Calculated properties

We ran HSE06 on the (11-20) surface plane of IrCo4Ag3 (P3m1) (thickness t = 6.7 Å) and found that its density of states within about 0.2 eV of the Fermi level is 0.225 states/eV per atom, its spin polarisation near the Fermi level is 14.71 % and its largest spin moment on one atom is 2.266 μB.
We ran r2SCAN on the (010) surface plane of NiV2S4 (C2/m) (thickness t = 7.9 Å) and found that its density of states within about 0.2 eV of the Fermi level is 0.679 states/eV per atom.
When the (100) surface plane of Mo2CoB2 (Immm) (thickness t = 11.0 Å) is calculated with r2SCAN, the density of states within about 0.2 eV of the Fermi level is 0.671 states/eV per atom.
We ran r2SCAN on the (010) surface of Sc5SbSe4 (Immm) (9.7 Å film) and found that its density of states within about 0.2 eV of the Fermi level is 0.673 states/eV per atom.
When the (100) surface plane of Cr3Pd7 (C2/m) (thickness t = 13.5 Å) is calculated with r2SCAN (remark: not the ground state), the density of states within about 0.2 eV of the Fermi level is 0.971 states/eV per atom, the spin polarisation near the Fermi level is 60.11 % and the largest spin moment on one atom is 3.748 μB.
We ran r2SCAN on the (110) surface plane of TaPtCuZn (F-43m) (thickness t = 17.4 Å) and found that its density of states within about 0.2 eV of the Fermi level is 0.517 states/eV per atom.
We ran PBEsol on a (10-10) slab of GdPdSb (thickness ~8 Å, Ni replacing the outermost Pd atoms) and found that its density of states within about 0.2 eV of the Fermi level is 0.334 states/eV per atom, its spin polarisation near the Fermi level is 14.94 % and its largest spin moment on one atom is 6.963 μB.
When the (100) surface plane of TiMo2Ga2 (P4/mbm) (thickness t = 13.3 Å) is calculated with HSE06, the density of states within about 0.2 eV of the Fermi level is 0.472 states/eV per atom.
We ran vdW-DF3-opt1 on Nb2NiGe2 (C2/m) and found that its density of states within about 0.2 eV of the Fermi level is 0.316 states/eV per atom.
We ran HSE06 on the (10-10) surface plane of AuAg (P-3m1) (thickness t = 9.9 Å) and found that its density of states within about 0.2 eV of the Fermi level is 0.267 states/eV per atom.
We ran r2SCAN on Ti2GeSi3 (Pmm2) and found that its density of states within about 0.2 eV of the Fermi level is 0.432 states/eV per atom.
When the (100) surface plane of Ru2Ir3Co2 (C2/m) (thickness t = 8.7 Å) is calculated with PBEsol, the density of states within about 0.2 eV of the Fermi level is 1.342 states/eV per atom, the spin polarisation near the Fermi level is -11.49 % and the largest spin moment on one atom is 1.637 μB.
When the (100) surface of Pd3Se2 (Cmcm) (7.1 Å film) is calculated with HSE06 (remark: doubtful), the density of states within about 0.2 eV of the Fermi level is 0.393 states/eV per atom.
When a (110) slab of PtHg (thickness ~8 Å, Mn replacing the outermost Hg atoms) is calculated with PBEsol, the density of states within about 0.2 eV of the Fermi level is 0.445 states/eV per atom, the spin polarisation near the Fermi level is -36.97 % and the largest spin moment on one atom is 4.255 μB.
When the (100) surface plane of HfNb2VC4 (I4/mmm) (thickness t = 11.1 Å) is calculated with optPBE-vdW, the density of states within about 0.2 eV of the Fermi level is 0.461 states/eV per atom.
We ran HSE06 on the (010) surface plane of TaW3Mo4 (Immm) (thickness t = 4.5 Å) and found that its density of states within about 0.2 eV of the Fermi level is 0.726 states/eV per atom.
We ran PBEsol on the (010) surface plane of Y2ScZr3N6 (C2/m) (thickness t = 9.8 Å) and found that its density of states within about 0.2 eV of the Fermi level is 0.430 states/eV per atom.
We ran PBEsol on Zr3Ru2NiGa3 (P-62m) and found that its density of states within about 0.2 eV of the Fermi level is 0.647 states/eV per atom, its shear modulus (Hill average) is 71.29 GPa, its Young's modulus (Hill average) is 187.0 GPa, its elastic constant C11 is 254.1 GPa, its elastic constant C12 is 113.0 GPa and its elastic constant C13 is 133.5 GPa.
We ran r2SCAN on a (11-20) film of Ca2Mg2Cu (about 8 Å thick (on the ordered crystal's own axes), with Sr for the outermost Ca) and found that its density of states within about 0.2 eV of the Fermi level is 0.829 states/eV per atom.
When NbCoNiAl (F-43m) is calculated with PBEsol, the density of states within about 0.2 eV of the Fermi level is 0.992 states/eV per atom, the mean Fermi velocity is 2.183 10⁵ m/s, the spin polarisation near the Fermi level is -23.36 %, the shear modulus (Hill average) is 48.61 GPa, the Young's modulus (Hill average) is 135.1 GPa and the elastic constant C11 is 230.4 GPa.
We ran PBEsol on the (100) surface plane of Sr2NiO3Cl (P4/nmm) (thickness t = 5.7 Å) and found that its density of states within about 0.2 eV of the Fermi level is 0.257 states/eV per atom, its spin polarisation near the Fermi level is -15.64 % and its largest spin moment on one atom is 0.901 μB.
When Ni7GaP2 (I4/mmm) is calculated with HSE06, the density of states within about 0.2 eV of the Fermi level is 0.276 states/eV per atom.
We ran HSE06 on the (100) surface plane of Ir3Zn (I4/mmm) (thickness t = 9.6 Å) and found that its density of states within about 0.2 eV of the Fermi level is 0.710 states/eV per atom.
When the (110) surface plane of CaAuZn3 (Cmcm) (thickness t = 10.2 Å) is calculated with LDA, the density of states within about 0.2 eV of the Fermi level is 0.445 states/eV per atom.
When the (110) surface plane of Zr4CN (I41md) (thickness t = 10.8 Å) is calculated with HSE06, the density of states within about 0.2 eV of the Fermi level is 0.440 states/eV per atom.
We ran PBEsol on a (10-10) slab of Pd2Te3 (with a thickness of about 11 Å) (remark: doubtful) and found that its density of states within about 0.2 eV of the Fermi level is 0.344 states/eV per atom.
When the (10-10) surface of CaScSe2 (R-3m) (5.7 Å film) is calculated with PBEsol, the density of states within about 0.2 eV of the Fermi level is 0.865 states/eV per atom.
When Ni3In (P63/mmc) is calculated with HSE06, the density of states within about 0.2 eV of the Fermi level is 0.377 states/eV per atom, the spin polarisation near the Fermi level is -32.59 % and the largest spin moment on one atom is 0.629 μB.
We ran r2SCAN on MgYNi2Si2 (P-3m1) and found that its density of states within about 0.2 eV of the Fermi level is 0.476 states/eV per atom.
When CsBiN (C2/m) is calculated with HSE06, the density of states within about 0.2 eV of the Fermi level is 0.422 states/eV per atom.
We ran PBEsol on the (010) surface of In2VO5 (Cmcm) (10.7 Å film) and found that its density of states within about 0.2 eV of the Fermi level is 0.314 states/eV per atom, its spin polarisation near the Fermi level is 29.72 % and its largest spin moment on one atom is 0.786 μB.
We ran LDA on the (001) surface plane of Al (P4132) (thickness t = 8.7 Å) and found that its density of states within about 0.2 eV of the Fermi level is 0.393 states/eV per atom.